Computed values

niobium tungsten oxide (Nb3WO6) (R3, No. 146) / PET-OMAD-S (machine-learned potential) / volume: 11 Å³/atom
GeO8Pb3 (P2, No. 3), -3% (001) biaxial strain / DFT (PBEsol) / volume: 12 Å³/atom
Co3Ir2Si5 (P4/mmm) / r2SCAN+rVV10 / volume: 12 Å³/atom
AsCa4Cs4PSb2 (Aem2, No. 39), under 1.5 GPa pressure / DFT (PBEsol) / volume: 36 Å³/atom